Simulation summary

compound & symmetry & case & functional & remark & result \\
\hline
tungsten (W) & Im3̄m, No. 229 & Mn impurity on the (110) surface, one Mn solute per 8.2 Å of ledge, unreconstructed vicinal (5 4 1̄) face with ledges along [11̄1] and terraces 11.6 Å across, energy zero taken as Mn embedded mid-terrace in the top layer, replacing one W & r2SCAN+rVV10 on rescaled PBEsol geometries & not checked against measurements; a single point with large forces left, so relaxing it would change the energy; relaxed with another moment than this method's & site energy for substitution of a step-edge W atom -0.27 eV; E_site (solute replacing top-layer W at the step foot) 0.59 eV; site energy as a step-attached adatom (extra W atom referenced to the bulk) -0.50 eV; E_site (solute adatom on the terrace, μ_W = E_bulk per atom) 0.20 eV \\
Rh & Fm-3m & solute Co on the (111) surface, unreconstructed, with the B step (close-packed, with a triangular microfacet), on the vicinal (332) surface with terraces 12.3 Å wide, one Co per 8.0 Å of step, relative to Co in place of a top-layer Rh atom in the terrace's middle & DFT (PBEsol) & not checked against measurements & site energy for substitution of a step-edge Rh atom -0.14 eV; E_site (solute replacing top-layer Rh at the step foot) 0.06 eV; site energy as a step-attached adatom (extra Rh atom referenced to the bulk) 0.33 eV; E_site (solute adatom on the terrace, μ_Rh = E_bulk per atom) 1.10 eV \\